According to AM05, ordered In0.2Al0.8P0.2As0.8 [#160] has an electron effective mass m* of 0.34 m_0.
At the r2SCAN level, ordered Hf0.5Zr1.5Pd [#99] (pressure: 4 GPa) shows an atomic volume of 19 A^3/atom.
At the r2SCAN+SOC level, ordered Ba0.5Ca0.5CdAg [#164] shows a DOS within ~0.2 eV of E_F of 0.611 states/eV per atom.
At the PBEsol level, CV2 [P-3m1] (+2% uniaxial strain along [0001]) shows a lowest ω_opt(Γ) (< 0 if imaginary) of 224.7 1/cm.
According to Stillinger-Weber (force field), ordered Cd0.5Hg0.25Zn0.25Se0.75S0.25 [#25] ((001)-plane biaxial strain: +1.2%) has an E(ε) − E(0) of 2.069 meV atom⁻¹ and a mean in-plane stress σ_∥ (positive = tensile) of 1.056 GPa.
According to r2SCAN+D3(BJ), AgAuSrSnCl6 [#146] has a formation energy from the elements of -1.3 eV/atom.
According to CHGNet 0.3.0+D3(BJ) (machine-learned potential), Sr2AsI [#166] (+3% axial strain along [1-100] at fixed cross-section) (remark: without LO-TO splitting) has an ω_max(Γ) of 128 1/cm.
At the r2SCAN+D3(BJ) level, 2H-SnS2 ((10-10)-plane biaxial strain: +1.6%) shows a lowest ω_opt(Γ) (< 0 if imaginary) of 199.2 1/cm.